First-principles data

the gas-phase reaction SnF4(C2H4) → SnF4 + C2H4 / PBE0-D3(BJ) (remark: a ligand is only loosely held) / shortest Sn-C distance to the leaving ligand in the reactant 2.848 angstrom / d_max(Sn-C) to the leaving ligand in the reactant 2.852 angstrom / cumulative Wiberg-Mayer bond order of the leaving ligand to the remaining fragment 0.23 / QTAIM charge of the leaving ligand in the reactant 0.14 e / ΔE_elec for dissociation into unrelaxed fragments 64 kJ/mol